{"formula": "ZrB2(10-11) grown on TiC(100)", "xc": "r2SCAN+rVV10", "ideal work of separation [J m⁻²]": 2.90, "shortest nearest-neighbor distance across the interface [Å]": 1.65, "ΔΦ (ZrB2 relative to TiC) [eV]": -0.356}
{"formula": "CaGa2As2(11-20) grown on CaB2O4(101)", "xc": "r2SCAN+rVV10", "ideal work of separation [J m⁻²]": 0.635, "shortest nearest-neighbor distance across the interface [Å]": 2.23, "interface dipole barrier [eV]": 0.0143}
{"formula": "SrTe(100) grown on Si(100), fit 2", "xc": "r2SCAN+rVV10", "ideal work of separation [J m⁻²]": 0.594, "shortest nearest-neighbor distance across the interface [Å]": 2.64, "interface dipole barrier [eV]": -2.07}
{"formula": "F-43m ZnSe(110) on I-42m Cu2HgGeS4(001), fit 2", "xc": "r2SCAN+rVV10 with HSE06 band edges", "valence band offset (ZnSe relative to Cu2HgGeS4) [eV]": -0.508, "conduction band offset (ZnSe relative to Cu2HgGeS4) [eV]": 0.750}
{"formula": "TiO2(100) (P4_2/mnm) grown on Si2CN4(100)", "xc": "r2SCAN+rVV10", "ideal work of separation [J m⁻²]": 1.58, "shortest nearest-neighbor distance across the interface [Å]": 1.66, "interface dipole barrier [eV]": -0.284}
{"formula": "P4/mbm Hf3Ge2(110) on Pnma GeS(001)", "xc": "r2SCAN+rVV10", "remark": "this method failed a lab check: work of separation", "ideal work of separation [J m⁻²]": 2.45}
{"formula": "SrN2O6(110) grown on KF(100), fit 2", "xc": "r2SCAN+rVV10", "ideal work of separation [J m⁻²]": 0.339, "shortest nearest-neighbor distance across the interface [Å]": 2.33, "interface dipole barrier [eV]": 1.35}
{"formula": "Ta(110) grown on ThRh3(100), fit 2", "xc": "r2SCAN+rVV10", "ideal work of separation [J m⁻²]": 5.96, "shortest nearest-neighbor distance across the interface [Å]": 2.45, "ΔΦ (Ta relative to ThRh3) [eV]": 0.249}
{"formula": "Fm-3m NaBr(100) on P42/mnm SnO2(110)", "xc": "r2SCAN+rVV10", "ideal work of separation [J m⁻²]": 0.610, "shortest nearest-neighbor distance across the interface [Å]": 2.27, "interface dipole barrier [eV]": -1.66}
{"formula": "BP(110) grown on cubic HfO2(111)", "xc": "r2SCAN+rVV10", "ideal work of separation [J m⁻²]": 1.58, "shortest nearest-neighbor distance across the interface [Å]": 1.44, "interface dipole barrier [eV]": 1.43}
{"formula": "Na(110) on top of Ta-terminated tungsten carbide-type TaN(10−11)", "xc": "r2SCAN+rVV10", "ideal work of separation [J m⁻²]": 1.37, "effective work of adhesion min(W_sep, 2γ_metal) [J m⁻²]": 0.526, "contact angle θ [deg]": 0, "vertical distance across the interface [Å]": 2.79}
{"formula": "vertical MoSe2/WSeTe heterostructure of monolayers", "xc": "r2SCAN+rVV10", "interlayer binding energy per unit area [meV/Å²]": 17.8, "d_interlayer [Å]": 3.73, "interfacial dipole step ΔV [eV]": 0.124}
{"formula": "HoHg(100) grown on MoN(10-10)", "xc": "r2SCAN+rVV10", "ideal work of separation [J m⁻²]": 3.90, "shortest nearest-neighbor distance across the interface [Å]": 2.24, "ΔΦ (HoHg relative to MoN) [eV]": -1.03}
{"formula": "Pnma BaBr2(001) on R-3m GeSb2Te4(0001)", "xc": "r2SCAN+rVV10 with HSE06 band edges", "valence band offset (BaBr2 relative to GeSb2Te4) [eV]": -1.85, "conduction band offset (BaBr2 relative to GeSb2Te4) [eV]": 3.11}
{"formula": "NdOCl(001)/MgSe2(100) interface", "xc": "r2SCAN+rVV10 with HSE06 band edges", "remark": "4f levels left out", "valence band offset (NdOCl relative to MgSe2) [eV]": -2.07, "conduction band offset (NdOCl relative to MgSe2) [eV]": 1.21}
{"formula": "Pr2O2Te(101)/cubic HfO2(111) interface", "xc": "r2SCAN+rVV10 with HSE06 band edges", "remark": "4f levels left out", "valence band offset (Pr2O2Te relative to HfO2) [eV]": 4.37, "conduction band offset (Pr2O2Te relative to HfO2) [eV]": 1.18}